[r²SCAN] monoclinic AgCu2Ge in Pm, uniaxial strain ∥ [010]: -4.5%, transverse dimensions constant: mean distance to the closest neighbouring atom = 2.521 Å, shortest center-to-vertex distance in the Ge coordination polyhedron = 2.470 Å, d_max from Ge to its first coordination shell = 3.110 Å
[GGA-PBEsol] rhombohedral Co3Sn2 in R-3m, (0001) in-plane biaxial strain of +4.5%, no out-of-plane cell relaxation: mean distance to the closest neighbouring atom = 2.574 Å, shortest center-to-vertex distance in the Co coordination polyhedron = 2.537 Å, d_max from Co to its first coordination shell = 2.890 Å
[GGA-PBEsol] 24R-silicon carbide, (0001) in-plane biaxial strain of +1.5%, no out-of-plane cell relaxation: mean distance to the closest neighbouring atom = 1.897 Å, shortest center-to-vertex distance in the Si coordination polyhedron = 1.896 Å, d_max from Si to its first coordination shell = 1.911 Å
[GGA-PBE] hexagonal SrAuAs in P6_3/mmc, (10-10) in-plane biaxial strain of +3%, no out-of-plane cell relaxation: mean distance to the closest neighbouring atom = 2.896 Å, shortest center-to-vertex distance in the Sr coordination polyhedron = 3.410 Å, d_max from Sr to its first coordination shell = 3.478 Å
[GGA-PBE] Na2MnSnTe4 in Cm, +5.4% shear strain between [010] and [100]: mean distance to the closest neighbouring atom = 2.923 Å, shortest center-to-vertex distance in the Te coordination polyhedron = 2.788 Å, d_max from Te to its first coordination shell = 3.576 Å
[GGA-PBEsol] rhombohedral Zn2GaSc3O8 in R-3m, lattice fixed to that of Zn2GaAl3O8: mean distance to the closest neighbouring atom = 1.895 Å, mean distance between the scandium site and the 6 closest atoms = 2.003 Å
[r²SCAN] orthorhombic ScPb2BiO6 in Amm2, lattice fixed to that of ScPb2NbO6: mean distance to the closest neighbouring atom = 2.109 Å, mean distance between the bismuth site and the 4 closest atoms = 2.033 Å
[GGA-PBE] spinel cadmium chromium sulfide in Fd-3m, lattice fixed to that of MnCr2S4: mean distance to the closest neighbouring atom = 2.396 Å, mean distance between the cadmium site and the 4 closest atoms = 2.461 Å
[GGA-PBE] monoclinic Ti3W9Al4 in C2, (001) in-plane biaxial strain of +1.6%, no out-of-plane cell relaxation: mean distance to the closest neighbouring atom = 2.585 Å, shortest center-to-vertex distance in the Ti coordination polyhedron = 2.465 Å, d_max from Ti to its first coordination shell = 3.208 Å
[GGA-PBE] B20 CoSi in P213, +4.5% shear strain between [001] and [110]: mean distance to the closest neighbouring atom = 2.309 Å, shortest center-to-vertex distance in the Co coordination polyhedron = 2.278 Å, d_max from Co to its first coordination shell = 2.797 Å
[GGA-PBEsol] tetragonal LaCuOS (lanthanum copper oxysulfide) in P4/nmm, (001) in-plane biaxial strain of +2%, no out-of-plane cell relaxation: mean distance to the closest neighbouring atom = 2.382 Å, shortest center-to-vertex distance in the S coordination polyhedron = 2.403 Å, d_max from S to its first coordination shell = 2.403 Å
[GGA-PBEsol] orthorhombic AuGa3 in Amm2, (001) in-plane biaxial strain of +4.5%, no out-of-plane cell relaxation: mean distance to the closest neighbouring atom = 2.727 Å, shortest center-to-vertex distance in the Ga coordination polyhedron = 2.710 Å, d_max from Ga to its first coordination shell = 3.286 Å
[GGA-PBE] trigonal IrCo2 in P3m1, uniaxial strain ∥ [1-100]: +1%, transverse dimensions constant: mean distance to the closest neighbouring atom = 2.531 Å, shortest center-to-vertex distance in the Co coordination polyhedron = 2.464 Å, d_max from Co to its first coordination shell = 2.664 Å
[GGA-PBEsol] trigonal CdSe (cadmium selenide) in P3_121 (remark: doubtful): mean distance to the closest neighbouring atom = 2.620 Å, c-axis lattice parameter = 9.767 Å, mean distance between the cadmium site and the 2 closest atoms = 2.620 Å
[r²SCAN] paraelectric CDP, uniaxial strain ∥ [001]: -4.5%, transverse dimensions constant: mean distance to the closest neighbouring atom = 1.455 Å, shortest center-to-vertex distance in the P coordination polyhedron = 1.501 Å, d_max from P to its first coordination shell = 1.577 Å
[r²SCAN] hexagonal ScTlS2 in P6_3/mmc, (10-10) in-plane biaxial strain of +2%, no out-of-plane cell relaxation: mean distance to the closest neighbouring atom = 2.769 Å, shortest center-to-vertex distance in the Tl coordination polyhedron = 3.248 Å, d_max from Tl to its first coordination shell = 3.264 Å
[PBE+D3(BJ)] demicheleite-(Br) (bismuth sulfide bromide), (100) in-plane biaxial strain of -4.5%, no out-of-plane cell relaxation: mean distance to the closest neighbouring atom = 2.770 Å, shortest center-to-vertex distance in the S coordination polyhedron = 2.647 Å, d_max from S to its first coordination shell = 2.680 Å
[r²SCAN] rhombohedral Zn2SbBr in R-3m, lattice fixed to that of Zn2AsBr: mean distance to the closest neighbouring atom = 2.694 Å, mean distance between the antimony site and the 6 closest atoms = 2.648 Å
[GGA-PBEsol] cubic RbKRhF6 in F-43m, uniaxial strain ∥ [001]: +1.5%, transverse dimensions constant: mean distance to the closest neighbouring atom = 2.160 Å, shortest center-to-vertex distance in the Rb coordination polyhedron = 2.977 Å, d_max from Rb to its first coordination shell = 2.997 Å
[r²SCAN] orthorhombic ordered Sc0.8Ga0.2N in Immm, lattice fixed to that of Sc4InN5: mean distance to the closest neighbouring atom = 2.245 Å, mean distance between the gallium site and the 6 closest atoms = 2.239 Å
[GGA-PBE] chalcopyrite magnesium silicon phosphide, (001) in-plane biaxial strain of +3%, no out-of-plane cell relaxation: mean distance to the closest neighbouring atom = 2.382 Å, shortest center-to-vertex distance in the Si coordination polyhedron = 2.302 Å, d_max from Si to its first coordination shell = 2.302 Å
[GGA-PBE] hexagonal ordered PdSe0.5Te0.5 in P-6m2, (0001) in-plane biaxial strain of +2%, no out-of-plane cell relaxation: mean distance to the closest neighbouring atom = 2.783 Å, shortest center-to-vertex distance in the Pd coordination polyhedron = 2.778 Å, d_max from Pd to its first coordination shell = 2.896 Å
[GGA-PBE] trigonal ordered Cd0.5Zn0.5S in P3m1, uniaxial strain ∥ [11-20]: +3%, transverse dimensions constant: mean distance to the closest neighbouring atom = 2.426 Å, shortest center-to-vertex distance in the Zn coordination polyhedron = 2.365 Å, d_max from Zn to its first coordination shell = 2.464 Å
[r2SCAN+rVV10] ScGeBi3Se7 in P3m1, +1.8% shear strain between [0001] and [11-20]: mean distance to the closest neighbouring atom = 2.796 Å, shortest center-to-vertex distance in the Ge coordination polyhedron = 2.800 Å, d_max from Ge to its first coordination shell = 2.844 Å
[GGA-PBE] GdErV2O8 in I-4m2, +3.6% shear strain between [110] and [001]: mean distance to the closest neighbouring atom = 1.820 Å, shortest center-to-vertex distance in the O coordination polyhedron = 1.711 Å, d_max from O to its first coordination shell = 1.726 Å
[GGA-PBEsol] orthorhombic InS in Pnnm, +3% shear strain between [100] and [001]: mean distance to the closest neighbouring atom = 2.516 Å, shortest center-to-vertex distance in the S coordination polyhedron = 2.516 Å, d_max from S to its first coordination shell = 2.577 Å
[GGA-PBEsol] LaYTi2O6 in P3m1, on the lattice of LaYSc2O6: mean distance to the closest neighbouring atom = 2.165 Å, mean distance between the titanium site and the 4 closest atoms = 2.084 Å
[GGA-PBEsol] rhombohedral In2Al3NP4 in R3m, lattice fixed to that of In2Al3NAs4: mean distance to the closest neighbouring atom = 2.346 Å, mean distance between the phosphorus site and the 4 closest atoms = 2.491 Å
[GGA-PBEsol] Al2TeSe, sheet: mean distance to the closest neighbouring atom = 2.550 Å, vertical distance between the top and bottom atoms = 5.030 Å, unit-cell parameter a = 3.894 Å, mean distance between the aluminum site and the 4 closest atoms = 2.566 Å
[GGA-PBEsol] monoclinic ordered Sn0.25Ge0.125Si0.625 in Cm, uniaxial strain ∥ [001]: +2.4%, transverse dimensions constant: mean distance to the closest neighbouring atom = 2.462 Å, shortest center-to-vertex distance in the Sn coordination polyhedron = 2.571 Å, d_max from Sn to its first coordination shell = 2.710 Å
[GGA-PBEsol] orthorhombic TaSbO5 in Amm2, uniaxial strain ∥ [010]: -2.4%, transverse dimensions constant: mean distance to the closest neighbouring atom = 1.917 Å, shortest center-to-vertex distance in the O coordination polyhedron = 1.855 Å, d_max from O to its first coordination shell = 2.201 Å
[GGA-PBEsol] hexagonal NdIr3B2 in P6/mmm, uniaxial strain ∥ [11-20]: +2.4%, transverse dimensions constant: mean distance to the closest neighbouring atom = 2.312 Å, shortest center-to-vertex distance in the B coordination polyhedron = 2.188 Å, d_max from B to its first coordination shell = 2.199 Å